{"compound": "Al₂Pt", "space_group": "Fm-3m", "system": "I bound to the Pt vacancy, I coordinated by 8 Al, vacancy formation energy included, I referenced to I2 gas and removed Pt to elemental Pt", "method": "PBEsol on rescaled r²SCAN geometries", "remark": "not checked against measurements", "energy of solution ΔE_sol (ZPE not included) [eV]": 2.98, "ΔE_sol (with r2SCAN ZPE correction) [eV]": 2.99}
{"compound": "Cu(111)/wz-Zn₀.₆₇Mg₀.₃₃O(0001)/Cu(111) heterostructure under short-circuit conditions", "system": "single-domain film of 8 cation layers, minority cations ordered in zigzag chains, sharp interfaces, fcc Cu electrodes strained to the film lattice", "method": "LDA on r²SCAN+rVV10 geometries", "remark": "not checked against measurements; a band edge is near the Fermi level in r2SCAN+rVV10, so carriers may spill into the film", "out-of-plane electric field in the film (negative when opposite to the polarization) [MV/cm]": 1.5}
{"compound": "amorphous In-Ga-Zn oxide (In:Ga:Zn = 1:1:2)", "system": "O atom (neighbours Ga at 1.82 Å (which has 4 O), Zn at 1.93 Å (4 O), In at 2.04 Å (5 O)), defect-free, quenched sample 5, 1 eV broadening, energy scale calibrated to ZnO's measured peak", "method": "r²SCAN with half a core hole", "remark": "not checked against measurements; a learned potential made the glass", "peak absorption cross section at the oxygen K edge (1st peak out of 3) [Mb]": 0.80, "σ_abs at O K-edge peak 2 of 3 [Mb]": 0.94, "peak absorption cross section σ_peak at the oxygen K edge (3rd peak out of 3) [Mb]": 0.99}
{"compound": "SiH₃–H bond-breaking step SiH₄* → SiH₃* + H* on Si-terminated NbSi₂(10-12) with 7.8 CH₃O nm⁻² preadsorbed", "system": "lateral cell area: 1.53 nm²", "method": "optB88-vdW//rev-vdW-DF2", "remark": "not checked against measurements; the surface itself rearranges; an adsorbed state may be short-lived; it may split as it lands; the layer rearranges into a higher form than its reference, and a lower one may exist", "ΔE of reaction with adsorbates at infinite separation [eV]": 0.35}
{"compound": "α-cristobalite SiO₂(101) surface with 4.9 single silanol groups/nm²", "system": "reaction O-H* + Ti(NEtMe)4 → O-Ti(NEtMe)3* + HNEtMe (first ligand exchange), lateral cell size 1.63 nm²", "method": "r²SCAN+rVV10", "remark": "this method missed its lab check on barriers; a higher saddle may lie on the way; the saddle covers only a later part of the step", "activation energy measured from the first image of the path [eV]": 0.19, "E(TS) − E(separated reactants) [eV]": -1.26, "effective activation barrier E_eff (maximum height of any state above any preceding state, desorption included) [eV]": 0.44}
{"compound": "C interstitial near the amorphous HfO₂/amorphous InGaZn₄O₇ interface", "system": "1.7 Å into amorphous InGaZn₄O₇ from interface 2, bonded to 3 O at charge +4 and to 2 O + 1 Zn at charge +2", "method": "HSE06", "remark": "one site in one model; shallow levels aren't counted", "only stable charge state within the gap of amorphous InGaZn₄O₇ [e]": 4}
{"compound": "the aqueous cleavage of the Si-N bond of SiF3-NHSiH3 (a cluster model of silicon nitride) by two HF", "system": "3 further explicit waters, etchant at 1 mol/L, its parts already together, associative path", "method": "DLPNO-CCSD(T)/CBS//B3LYP-D4 plus ωB97M-V/SMD solvation", "remark": "this method missed its lab check; no saddle was found, so a constrained structure stands in for it", "Gibbs free energy change at 25 °C on going from the separated reactants to transition state 4 (breaking of the Si-N bond) [kJ/mol]": -22.5}
{"compound": "SiGe (F-43m) at a substitutional O doping level of 7.3×10²⁰ cm⁻³ (Si-site dopant fraction x = 3.12%)", "system": "chemically ordered alloy, ordered neutral dopants, lattice constants fixed at pristine r2SCAN values, dopant site symmetry 3m, SOC neglected", "method": "HSE06 on r²SCAN geometries", "remark": "not checked against measurements; another form is close in energy, and other methods may prefer it", "calculated mean in-gap impurity-band position ⟨EIB⟩ − E_VBM [eV]": 1.04, "calculated bottom of the impurity band in the band gap, measured from the valence band maximum [eV]": 0.58, "calculated high-energy edge of the impurity band in the forbidden gap, measured from the top of the valence band [eV]": 1.19, "occupancy of the in-gap impurity band [%]": 0.0, "O contribution to the impurity band in the band gap [%]": 5, "contribution from the neighbours of O to the impurity band in the band gap [%]": 44}